Simulation summary

An F atom (in F4Mo; bonded to Mo) of reacted MoF6 (split into F4Mo (on W) and 2 × F (on W)) on clean W(110) (0.88 nm⁻² coverage) was studied in r²SCAN ΔSCF on r²SCAN+rVV10 geometries (remark: not checked against measurements; other products may be lower), where its ΔBE(F 1s) vs. F bonded to Mo in MoF₆(g) (adsorbate-free surface work function Φ added) equals -4.73 eV, its ΔBE_initial(F 1s) vs. F bonded to Mo in MoF₆(g), with Φ of the adsorbate-free surface added equals -1.78 eV and its F 1s final-state shift (screening part only) vs. Mo-bonded F in MoF₆(g), after adding the adsorbate-free surface work function equals -2.95 eV.

Within PBEsol on r²SCAN geometries, vacancy-mediated titanium diffusion in tantalum nitride (TaN) [P6̄m2, no. 187] (at a Ta lattice site with a paired Ta vacancy, rich limits bounded by the pure elements or by spontaneously forming vacancies, no competing compounds included) (remark: the same calculation in r2SCAN missed its lab check; a lower path may be missing; diffusion in real samples may be far faster) is found to have a Q with thermal equilibrium vacancies (Ta-rich limit) of 7.24 eV and a Q with thermal equilibrium vacancies (N-rich limit) of 4.57 eV.

Within r²SCAN, the fluorine-vacancy pair (F_{O}–V_{Mg}) in rock-salt magnesium oxide (charge -1, atom: O with 5 Mg at 1.98 to 2.05 Å, 2.2 Å from the defect) is found to have a ground-state q_Bader(O) of -1.64 e and a change in O Bader charge relative to the perfect crystal of 0.03 e.

The initial uptake of MoO2Cl2 after the inhibitor bis(dimethylamino)dimethylsilane (100 Pa; a full layer wherever it stays) on bare Mo(110) vs. β-Si₃N₄(0001), σ(OH) = 6.0 nm⁻², σ(NH) = 6.0 nm⁻² (precursor pressure at the surface 10 Pa) was studied in transition-state theory on optB88-vdW//r²SCAN+rVV10 (no better than guessing on published processes) (remark: r2SCAN+rVV10 missed its lab check on sticking probabilities; first steps on ideal surfaces, not a film's selectivity; the slab has a lower form; this approach missed its lab check on selectivity; uptake on Mo(110) is rough; uptake on hydroxylated Si3N4 may be too high), where its log₁₀ of the uptake selectivity ratio, Mo(110) over hydroxylated Si₃N₄, at 250 °C equals 15.5, its log₁₀ of the uptake selectivity ratio, Mo(110) over hydroxylated Si₃N₄, at 400 °C equals 13.3 and its log₁₀ of the uptake selectivity ratio, Mo(110) over hydroxylated Si₃N₄, at 550 °C equals 11.8.

the gas-phase dissociative ionization e⁻ + SiH2(C2H4) → SiH2⁺ + C2H4 + 2 e⁻ was studied in r²SCAN-D4//ωB97X-D3(BJ) (remark: not checked against measurements), where its thermochemical reaction threshold ΔE(0 K) equals 11.07 eV.

A C atom (in a molecule with no bond to the surface; bonded to 3 H and Si; one of 3 alike) of intact adsorbed trimethyl(pyrrolidino)silane on α-cristobalite SiO₂(101) slab with single (Q3) silanols at a coverage of 4.9 nm⁻² (0.61 nm⁻² coverage) was studied in r²SCAN on r²SCAN+rVV10 geometries, where its Bader atomic charge q(C) in the electronic ground state equals -0.81 e, its C Bader charge (core-hole state, incl. hole charge) equals -1.42 e, its Bader electrons gained by the adsorbate upon core-hole creation (overestimates the charge transfer) equals 0.05 and its max–min spread in initial-state C 1s chemical shifts among like atoms equals 0.20 eV.

N vacancy close to the GaN(0001)/Al₂O₃ interface (4.1 Å into the GaN from interface 1, the Ga face, (0001), of GaN against Al2O3, total charge +2, reaction: H in the N vacancy → the vacancy + H on a nearby anion) was studied in r²SCAN + transition-state theory with a kT/h prefactor (remark: one path at one site in one model; not checked against measurements), where its log10 of the ZPE-corrected forward rate constant in s⁻¹ at 125 °C equals -15.8 and its log10 of the ZPE-corrected forward rate constant in s⁻¹ at 400 °C equals -3.8.

Within DD-r²SCAN, manganese replacing gallium (Mn_{Ga}) in IGZO (InGaZnO₄) [P2/m, no. 10] (cation-ordered structure, lowest-energy configuration for each charge state) (remark: not checked against measurements) is found to have an acceptor ionization energy (0/-1) of 3.35 eV, a d(ET − EV)/dp, 0/-1 level of 28 meV/GPa and a pressure coefficient of the depth of the (0/-1) charge transition level below the conduction band edge of -5 meV/GPa.

the gas-phase dissociative ionization e⁻ + Rh(hfac)(cod) → Rh(hfac)⁺ + cod + 2 e⁻ (cod: 1,5-cyclooctadiene, hfac: hexafluoroacetylacetonato) was studied in B2GP-PLYP-D3(BJ)//ωB97X-D3(BJ) (remark: not checked against measurements), where its thermochemical reaction threshold ΔE(0 K) equals 12.40 eV.

Within PBE0-D3(BJ)/SMD//B3LYP-D4, In–O bond cleavage in In(OH)F(H₂O)-OIn(OH)₂(H₂O) (a cluster model of In₂O₃) by HCl in aqueous solution (explicit solvation by 3 extra waters, 1 molar etchant in preassociated form, bond from metal to entering group formed first) (remark: this method missed its lab check; includes the metal's uptake of water; the metal may hold too few waters; forms with a further bridge, which can be much lower, were left out) is found to have a Gibbs free energy of the reactant complex relative to the separated reactants at 25 °C of -85.7 kJ/mol, a relative Gibbs energy of TS1 (In-Cl formation, 25 °C, separated reactants taken as zero) of -45.9 kJ/mol, a relative free energy of the pre-cleavage intermediate carrying a new non-aqua ligand on the metal (25 °C, sum of isolated reactants set to zero) of -103.5 kJ/mol, a ΔG(isolated reactants → transition state 2) for cleavage of the In–O bond at 25 °C of -67.6 kJ/mol and a ΔG of the product complex vs. separated reactants (25 °C) of -75.2 kJ/mol.

the gas-phase electron-impact dissociative ionization SiFBr₂I + e⁻ → I⁺ + SiFBr₂ + 2e⁻ was studied in PBE0-D3(BJ)//ωB97X-D3(BJ) (remark: not checked against measurements), where its thermochemical reaction threshold ΔE(0 K) equals 13.43 eV.

Within PBE0-D3(BJ)//ωB97X-D3(BJ), the gas-phase ion-pair formation e⁻ + TaCl3(NEtMe) → TaCl3⁻ + NEtMe⁺ (rearranged) + e⁻ (remark: not checked against measurements; a ground state's spin is unsure) is found to have a thermochemical reaction threshold ΔE(0 K) of 7.69 eV.

Within rev-vdW-DF2, AlCpI2 adsorbed on Al-terminated γ-TiAl(110) (remark: some starts fell apart, so it may be short-lived) is found to have a shortest Al–Ti bond length between adsorbate and surface of 2.68 Å, a minimum Al-Al bond length between adsorbate and surface of 2.75 Å, a shortest C–Al bond length between adsorbate and surface of 2.52 Å, a shortest I–Al bond length between adsorbate and surface of 2.86 Å, a longest C-C bond length in the adsorbate of 1.46 Å and a r(Al–C) within the adsorbate of 2.24 Å.

Sᵢ diffusion in copper dialuminide (CuAl₂) [I4/mcm, no. 140] (along [001], the fastest diffusion direction) was studied in PBEsol + harmonic transition-state theory on rescaled r²SCAN geometries and vibrations (remark: not checked against measurements; most of the impurity would be trapped at vacancies, so a measured diffusivity would be lower), where its common logarithm of the diffusion constant in m² s⁻¹ at 100 °C equals -19.7, its common logarithm of the diffusion constant in m² s⁻¹ at 400 °C equals -13.5, its common logarithm of the diffusion constant in m² s⁻¹ at 800 °C equals -10.7, its activation energy for diffusion from the Arrhenius slope at 400 °C equals 1.02 eV and its log₁₀ of the diffusivity prefactor in m²/s at 400 °C equals -5.9.

the gas-phase dissociative electron attachment e⁻ + Ru(allyl)Br(CO) → Ru(allyl)(CO) + Br⁻ was studied in B2GP-PLYP-D3(BJ)//ωB97X-D3(BJ) (remark: not checked against measurements), where its thermochemical reaction threshold ΔE(0 K) equals 0.41 eV.

Within HSE, Ce-doped HfO₂ in the polar Pca2₁ phase, 12.5% of cation sites, with the dopants aggregated on neighbouring sites (Hf₂₈Ce₄O₆₄ supercell, zero stress) (remark: not checked against measurements) is found to have a computed band gap (counting any defect levels) of 4.00 eV.

gaseous BCl2(NMe2) (name: dichloro(dimethylamino)borane) was studied in r²SCAN-D4//ωB97X-D3(BJ) (remark: this method's mean absolute error is over its lab check's limit), where its vertical IE equals 9.24 eV.

Within HSE06 ΔSCF on r²SCAN+rVV10 geometries, an Al atom (in C2H6Al; bonded to 2 C, and to Cl of the surface) of reacted AlMe3 (split into C2H6AlCl (with Cl from the slab, with no bond to the surface) and CH3 (on Si)) on Si(111), with one Cl on each top Si atom (coverage 0.87 per nm²) (remark: not checked against measurements; other products may be lower) is found to have a binding-energy shift ΔEB of the Al 2p3/2 level relative to Al with 3 C neighbors in gaseous Me3Al of -0.03 eV.

a 6-atom Au cluster on hydroxylated α-Al₂O₃(0001), with 15.3 bridging OH per nm² (prior to any reaction with the substrate) was studied in r²SCAN+rVV10 (remark: this method missed its lab check; a larger cell may hold a lower, longer shape; the flat form isn't level), where its energy of the heaped or upright form less the flat-lying form equals 0.03 eV.

A nitrogen–silicon divacancy (V_{N}–V_{Si}) in β-silicon nitride (most stable configuration of each charge state) was studied in HSE (remark: the supercell may bias an open shell's anisotropy; not checked against measurements), where its lowest principal value of the force dipole tensor at defect charge q = 0 (positive when it dilates the crystal) equals 5.1 eV, its intermediate eigenvalue of the elastic dipole tensor in charge state 0 (positive for lattice expansion) equals 7.9 eV and its maximum eigenvalue of the elastic dipole tensor Pij for q = 0 (positive = expansive) equals 15.9 eV.

A substitutional iridium atom (Ir_{C}) in carbon (C) [Fd3̄m, no. 227] (charge state +1) was studied in r²SCAN, where its Ir–C distance to the 4 nearest C neighbors equals 1.83 Å and its harmonic iridium–carbon stretch constant for the 4 closest carbon atoms equals 33.7 eV/Å².

YNiGe [Pnma, no. 62] (after r2SCAN structural relaxation, unit cell with b < a < c) was studied in PBEsol + Boltzmann transport with a constant mean free path (remark: not checked against measurements), where its [ρ(B) − ρ(0)]/ρ(0) (orbital, B ⊥ J, mean of three axes, Bλ = 100 T nm) equals 2.3 %, its [ρ(B) − ρ(0)]/ρ(0) (orbital, B ⊥ J, mean of three axes, Bλ = 1000 T nm) equals 49 %, its orbital magnetoresistance with field parallel to current (average of three axes, B times mean free path = 100 T nm) equals 1.4 % and its orbital magnetoresistance with field parallel to current (average of three axes, B times mean free path = 1000 T nm) equals 24 %.

the second transition state in the aqueous cleavage of the Zr-N bond of ZrF3-NHZr(OH)3 (a cluster model of the oxidised surface of a nitride of Zr) by HF (3 further explicit waters, etchant at 1 mol/L, a path on which the metal first binds the new group; at this point: Zr-N breaks) was studied in ωB97M-V/SMD//B3LYP-D4, where its Wiberg bond order (WBO) of the zirconium–nitrogen bond to the leaving group equals 0.05, its IAO-derived charge of the zirconium center equals 1.94 e and its IAO atomic charge on the departing N atom equals -0.95 e.

F on O's site in amorphous Ga-Zn oxide (Ga:Zn = 1:2) (at an O site originally bonded to Ga at 1.82 Å, Zn at 1.92 Å, Zn at 1.99 Å) was studied in DD-PBE0 (remark: a learned potential made the glass; not checked against measurements; one site in one model), where its ΔE_rxn of O vacancy filling (½F₂ reference, charge 0 → +1, EF = EC, negative when favored) equals -4.00 eV and its ΔE_rxn of O vacancy filling (½F₂ reference, charge +2 → +1, EF = EC, negative when favored) equals -6.30 eV.